DFT results

Within r²SCAN, tetragonal Al3 Fe4 (I4/mmm) is found to have a width of hyperbolic range of 0.00 eV and a mean interband ε2 from 800 to 2500 nm of 47.
Within r2SCAN+rVV10, triclinic Br1 Cl4 Os1 (P-1) is found to have a magnetic moment of 0.00 μB/atom.
Within r²SCAN, rhombohedral Ir8 Y3 Zn1 (R3m) is found to have a reflectance (450 nm) of 65 %, a reflectance (550 nm) of 70 %, a reflectance (633 nm) of 70 % and a reflectance (650 nm) of 69 %.
orthorhombic Ge1 Pt6 Zn5 (Immm) was studied in r²SCAN, where its permittivity at 633 nm (ε1) equals -6.5 and its permittivity at 633 nm (ε2) equals 10.
Within r²SCAN, trigonal As1 N2 Pa2 (P-3m1) is found to have a magnetisation of 0.12 T and a spin polarisation at Fermi level of 48 %.
Within HSE06, triclinic B2 Ba1 Li4 N4 (P-1) is found to have a theoretical least direct gap of 4.70 eV and a theoretical band gap with spin-orbit coupling of 4.28 eV.
hexagonal Ba3 Cr1 N3 (P63/m) was studied in r²SCAN, where its reflectance (450 nm) equals 21 %, its reflectance (550 nm) equals 27 %, its reflectance (633 nm) equals 23 % and its reflectance (650 nm) equals 23 %.
triclinic C7H20ClO2PSi2 (P-1) was studied in r2SCAN+rVV10 shifted to the HSE06 gap, where its refractive index at 589 nm (at 36° from a) equals 1.60, its refractive index at 589 nm (at 24° from c) equals 1.63 and its refractive index at 589 nm (nearly perpendicular to the ac plane) equals 1.66.